First-principles data

With r2SCAN+rVV10, we obtain for Bi₂Se(011̄2) (P3̄m1, trigonal) (terminated by Bi over Bi and Bi and, on the other side, terminated by Se over Bi) a mean surface energy γ of 0.52 J/m2 and an isotropic part of the mean tensile surface stress of 0.2 N/m.